{"formula": "CH3CN adsorbed on Co(0001)", "xc": "RPBE//rev-vdW-DF2", "remark": "the same calculation in rev-vdW-DF2 missed its lab check", "adsorption energy (negative values indicate binding) [eV]": -0.71, "formation energy relative to CH4(g), NH3(g) and H2(g) [eV]": 2.78}
{"formula": "SiMe3(NMe2) adsorbed on Si(111), with one H on each top Si atom", "case": "molecularly adsorbed at 0.87 per nm²", "xc": "r2SCAN+rVV10", "remark": "not checked against measurements", "E_ads (negative for stable adsorption) [eV]": -0.38}
{"formula": "free-standing (0001) film of 10 cation layers cut from layered hexagonal (P63/mmc) ZnO", "case": "3.4 x 3.4 x 4.4 Å reference cell for hkl, uncovered surfaces", "xc": "r2SCAN+rVV10", "remark": "not checked against measurements", "CN_eff (cation layer 1 from the surface, two-face average)": 3.7, "CN_eff (cation layer 2 from the surface, two-face average)": 4.4, "CN_eff (cation layer 3 from the surface, two-face average)": 4.5, "CN_eff (cation layer 4 from the surface, two-face average)": 4.4, "CN_eff (cation layer 5 from the surface, two-face average)": 4.5}
{"formula": "I-covered Cu(100) at a coverage of 3.9 I atoms/nm², starting from the clean surface", "case": "lateral cell area of 1.01 nm²", "xc": "r2SCAN+rVV10", "Bader charge state (average net charge) of newly added I attached to 4 Cu [e]": -0.33, "mean I-Cu bond length for added I bonded to 4 Cu [Å]": 2.707}